DFT results

RhGe (Pnma), (001) surface, 6.5 Å film; LDA (remark: doubtful: it includes the strain energy of another functional's geometry); surface energy γ: 1.92 J/m²
monoclinic SnGeSi2O8 (No. 5); r2SCAN; atomic volume: 15.1 A^3/atom
Al6As5Sb (P3m1); PBE; computed largest gap near EF: 0.648 eV; computed highest occupied to lowest unoccupied eigenvalue gap: 0.648 eV
delafossite InAgO2 (11-20) surface (No. 166), 9.8 Å thick film; PBEsol; E_vac − E_CBM: 4.66 eV
tetragonal YOCl (No. 129), Se substitutional on Cl (SeCl), doped at 1 in 8, biaxially strained by -1.5% in the (001) plane; PBEsol; unit cell dimension a: 3.806 Å; length of lattice vector c: 6.878 Å; mean dopant–neighbour distance over the 18 closest atoms: 3.311 Å; atomic volume change ΔΩ/Ω0: 2.239 %
GaB2As3 (P3m1), Si substituting for B (site 1 of 2), 1 in 8; PBEsol; substitutional energy: 0.62 eV
TiS2 (P-3m1), sheet, 3 layers; PBE+D3(BJ); work function Φ: 5.82 eV
rhombohedral Pd4SeS7 (No. 146); r2SCAN; volumetric mass density: 5.695 g/cm³; average nearest-neighbor distance: 2.208 Å; unit cell dimension a: 8.426 Å; length of lattice vector c: 10.37 Å; average distance from Se to its 4 nearest neighbors: 2.466 Å; average distance from S to its 4 nearest neighbors: 2.410 Å
monoclinic GeSi5N8 (No. 6), Se substitutional on N (SeN) (site 8 of 8), substitution level 1/16; HSE06; computed highest occupied to lowest unoccupied eigenvalue gap: 1.485 eV; total spin magnetic moment of the cell: 0.999 μB; largest atomic spin magnetic moment: 0.095 μB
corundum-type In2O3 (0001) surface (No. 167), 7.4 Å thick film; HSE06@PBE; computed band gap: 2.96 eV; vs experiment: bulk In2O3 (corundum (α), R-3c): optical gap = 3.7 eV
trigonal Sn2AuNi (11-20) surface (No. 164), 12.5 Å thick film; PBE; average DOS within approximately ±0.2 eV of the Fermi level: 0.601 states/eV per atom
Ga2Al3AsSb4 (R3m); MACE-MPA-0 (machine-learned potential); formation energy per atom: -0.20 eV atom⁻¹
LaAuGe (P63mc), neutral La vacancy, 24-atom cell; PBEsol; average DOS within approximately ±0.4 eV of the Fermi level: 0.454 states/eV per atom
trigonal AlGa5P4As2 (No. 156), Hg substitutional on Ga (HgGa) (site 3 of 5), substitution level 1/15; PBE; unit cell dimension a: 3.964 Å; length of lattice vector c: 19.69 Å; mean dopant–neighbour distance over the 4 closest atoms: 2.564 Å; atomic volume change ΔΩ/Ω0: 1.041 %
tetragonal PbCdSe2 (No. 123); PET-OMAD-S (machine-learned potential); incompressibility: 56 GPa
In4Se3S (P3m1); PBE+D3(BJ); unit cell dimension a: 3.997 Å; length of lattice vector c: 16.48 Å